Computed values

DFT-HSE06 gives a Bi-for-Te substitution (site 1 of 3) in Ca$_6$SeTe$_5$ (C2/m) (1/20 substitution) a total magnetic moment per cell of 1 μ_B and a max. atomic spin moment m$_s$ of 0.331 μ_B. DFT-r2SCAN gives a neutral Al-on-Sc antisite (next to 8 Al) in Sc4AgAl3 (Pmmm) (32-atom cell, from the pure elements) an energy of formation of 0.91 eV. DFT-HSE06 predicts that the In$_3$Se$_2$S$_2$(010) surface (C2/m) (9.6-Å-thick slab) has a calculated energy gap of 0.00 eV. DFT (LDA) predicts that Sc$_2$Pd$_3$Au$_4$ (C2/m) has a cell volume per atom of 16.0 A^3/atom.